Q: What does GGA-PBEsol give for the silicon impurity atom on the (110) facet of W (tungsten) in Im-3m ((5 4 -1) vicinal slab, no reconstruction, steps ∥ [1-11], terraces 11.6 Å across, 1 Si/8.2 Å of step, Si-for-W substitution in the surface layer at the step foot) (remark: converged only to about 0.04 eV)?
A: The work function minus that of the bare surface is 0.01 eV.